[HISS] Ga-on-As substitution close to the interface of a pseudomorphic Al0.25Ga0.75As layer on GaAs(001), 0.9 Å into the GaAs from interface 1, at a site bonded to 4 Ga (remark: one site in one model; shallow levels aren't counted): charge state with minimum formation energy at the GaAs VBM = 1 e, stable charge state at the CBM of GaAs = -2 e
[TASK] V_As–2F complex near the Al2O3/Ga-terminated GaAs(001) interface, 1.7 Å into the GaAs from interface 1, the upper cation-terminated (001) face of GaAs against Al2O3 (remark: one site in one model; shallow levels aren't counted): charge state with minimum formation energy at the GaAs VBM = 1 e, stable charge state at the CBM of GaAs = -1 e
[HSE06] Ga replacing As near the interface between a HfO2 overlayer and GaAs(110), 3.1 Å into the GaAs from interface 1, the upper (110) face of GaAs against HfO2, at a site bonded to 4 Ga (remark: one site in one model; shallow levels aren't counted; includes a wider rearrangement of the stack): charge state with minimum formation energy at the GaAs VBM = 2 e, stable charge state at the CBM of GaAs = -2 e